First-principles data

| Compound | Space group | Functional | Result |
|---|---|---|---|
| orthorhombic Cu2PtY6 | Immm | r²SCAN | (ρλ)_max (worst transport axis) 38.7 ×10⁻¹⁶ Ω m² |
| tavorite LiMnPO5H | - | r2SCAN+U | energy above the ground-state hull 0.0 meV atom⁻¹; crystal density 3.33 g/cm3 |
| orthorhombic Al2PuSi2 | Imma | r²SCAN | electronic density of states N(E_F) with SO coupling 0.55 per eV per atom |
| K2CdZn2Te4 | C2/m | r2SCAN+rVV10 shifted to the HSE06 gap | zero-frequency electronic refractive index 2.56; ion-clamped dielectric constant 6.54; refractive index n (λ = 589 nm) 2.81; long-wavelength birefringence 0.100; 589 nm birefringence 0.136; E_onset (direct absorption, α = 1/μm) 2.55 eV |